First-principles data

CaYLi2Ga2 in P-3m1; PET-OMat-S (machine-learned potential); elastic constant C44 15.26 GPa; Poisson's ratio (Hill average) 0.251; longitudinal speed of sound in a polycrystal 4.146 km/s; transverse speed of sound in a polycrystal 2.390 km/s; elastic Debye temperature 279.1 K
ScIr2Cd in Fm-3m; optB86b-vdW; elastic constant C44 103.2 GPa; Poisson's ratio (Hill average) 0.345; longitudinal speed of sound in a polycrystal 4.387 km/s; transverse speed of sound in a polycrystal 2.133 km/s; elastic Debye temperature 279.9 K
CoRu6 in R-3m; MACE-MPA-0 (machine-learned potential); elastic constant C44 154.5 GPa; Poisson's ratio (Hill average) 0.240; longitudinal speed of sound in a polycrystal 6.795 km/s; transverse speed of sound in a polycrystal 3.974 km/s; elastic Debye temperature 549.0 K
Mg2La2Sb2O in I4/mmm; MACE-MPA-0 (machine-learned potential); elastic constant C44 20.58 GPa; Poisson's ratio (Hill average) 0.287; longitudinal speed of sound in a polycrystal 4.138 km/s; transverse speed of sound in a polycrystal 2.261 km/s; elastic Debye temperature 260.7 K
TiSn4C5 in P3m1; PET-OMat-S (machine-learned potential); elastic constant C44 55.51 GPa; Poisson's ratio (Hill average) 0.260; longitudinal speed of sound in a polycrystal 6.074 km/s; transverse speed of sound in a polycrystal 3.461 km/s; elastic Debye temperature 456.6 K
Cu8Ga in I4/mmm; GFN1-xTB (tight binding); elastic constant C44 14.92 GPa; Poisson's ratio (Hill average) 0.436; longitudinal speed of sound in a polycrystal 3.118 km/s; transverse speed of sound in a polycrystal 1.051 km/s; elastic Debye temperature 145.8 K
CoPt4 in I4/mmm; MACE-MPA-0 (machine-learned potential); elastic constant C44 86.17 GPa; Poisson's ratio (Hill average) 0.362; longitudinal speed of sound in a polycrystal 4.396 km/s; transverse speed of sound in a polycrystal 2.045 km/s; elastic Debye temperature 278.8 K
Nb4AgAlC2 in P-6m2; PET-OMat-S (machine-learned potential); elastic constant C44 67.79 GPa; Poisson's ratio (Hill average) 0.289; longitudinal speed of sound in a polycrystal 5.901 km/s; transverse speed of sound in a polycrystal 3.214 km/s; elastic Debye temperature 431.3 K
Rb2InBiI6 in R3; MACE-MPA-0 (machine-learned potential); elastic constant C44 5.85 GPa; Poisson's ratio (Hill average) 0.355; longitudinal speed of sound in a polycrystal 2.032 km/s; transverse speed of sound in a polycrystal 0.963 km/s; elastic Debye temperature 87.05 K
FeCoNi6 in P4/mmm; PET-OMat-S (machine-learned potential); elastic constant C44 130.4 GPa; Poisson's ratio (Hill average) 0.272; longitudinal speed of sound in a polycrystal 5.781 km/s; transverse speed of sound in a polycrystal 3.236 km/s; elastic Debye temperature 483.7 K
Cd5MgS5Te in P3m1; PBEsol; elastic constant C44 13.73 GPa; Poisson's ratio (Hill average) 0.372; longitudinal speed of sound in a polycrystal 4.051 km/s; transverse speed of sound in a polycrystal 1.831 km/s; elastic Debye temperature 207.9 K
TiW5Al2 in P-4m2; SevenNet-l3i5 (machine-learned potential); elastic constant C44 68.61 GPa; Poisson's ratio (Hill average) 0.331; longitudinal speed of sound in a polycrystal 4.894 km/s; transverse speed of sound in a polycrystal 2.459 km/s; elastic Debye temperature 327.9 K